DFT results

formula, case, method, remark, E_TS − E(separated reactants) [eV], ΔE‡_rev (referenced to an intermediate) [eV]
β-Si3N4(0001) with 6.0 NH2 and 6.0 NH per nm², "reaction N-H* + HfBr4 → N-HfBr3* + HBr (first ligand exchange), 1.50 nm² cell", rev-vdW-DF2//r2SCAN+rVV10, r2SCAN+rVV10 missed its lab check on barriers; a lower path may exist, -0.31, 0.62